Simulation summary

4H-carborundum (space group P6_3mc), C-O pair (C_{i}–O_{i}), 4H polytype, charge +1, spin 1/2, about Cs symmetry, nucleus: C with 4 Si at 1.79 to 1.91 Å, 2.85 Å from the atom with the most spin, mean of 2 alike
functional: PBEsol on HSE06 geometries
isotropic ¹³C hyperfine coupling a: 25.0 MHz
axial ¹³C hyperfine coupling b (A∥ = a + 2b): 3.13 MHz
net spin on the atom (in its Voronoi cell): 0.031 electrons